Computed values

non-crystalline SiO2 with 4.1 surface OH groups per square nanometer, reaction Ru(tmm)(CO)3 → Ru(tmm)(CO)2* + CO (Ru(tmm)(CO)3 = tricarbonyl(trimethylenemethane)ruthenium) at a full inhibitor layer of 1,3-diisopropylimidazol-2-ylidene (bound by IiPr + H* → C9H17N2*; 0.7 per nm²), slab cell with a surface area of 1.45 nm²
functional: HSE06-D3(BJ)//r2SCAN+rVV10
remark: not checked against measurements; one patch of a glass that a learned potential made; the slab has a lower form
ΔE, separated reactants → adsorbed products: 0.14 eV
energy of the separated products relative to the separated reactants: 0.45 eV